r²SCAN+rVV10 predicts that an α-In2Se3-type monolayer of In2Se3 at the transition state of uniform reversal with its dipole opposite to the polar form's (the polar form is taken with its fourfold metal below and sixfold above, in an applied vertical field D/ε0, positive upward, atoms held fixed) (remark: not checked against measurements) has a relative energy at -2 V/nm (polar phase at the same field taken as zero) of 72.66 meV per 5-atom cell, a relative energy at -1 V/nm (polar phase at the same field taken as zero) of 54.35 meV per 5-atom cell, a relative energy at -0.4 V/nm (polar phase at the same field taken as zero) of 43.41 meV per 5-atom cell, a relative energy at 0 V/nm (polar phase at the same field taken as zero) of 36.13 meV per 5-atom cell, a relative energy at 0.4 V/nm (polar phase at the same field taken as zero) of 28.87 meV per 5-atom cell and a relative energy at 1 V/nm (polar phase at the same field taken as zero) of 18.02 meV per 5-atom cell.

PBEsol predicts that an α-In2Se3-type monolayer of In2S3 at the transition state of uniform reversal with its dipole like the polar form's (the polar form is taken with its fourfold metal below and sixfold above, in an applied vertical field D/ε0, positive upward, atoms held fixed) (remark: not checked against measurements) has a relative energy at -2 V/nm (polar phase at the same field taken as zero) of 35.14 meV per 5-atom cell, a relative energy at -1 V/nm (polar phase at the same field taken as zero) of 32.38 meV per 5-atom cell, a relative energy at -0.4 V/nm (polar phase at the same field taken as zero) of 30.76 meV per 5-atom cell, a relative energy at 0 V/nm (polar phase at the same field taken as zero) of 29.70 meV per 5-atom cell, a relative energy at 0.4 V/nm (polar phase at the same field taken as zero) of 28.65 meV per 5-atom cell and a relative energy at 1 V/nm (polar phase at the same field taken as zero) of 27.11 meV per 5-atom cell.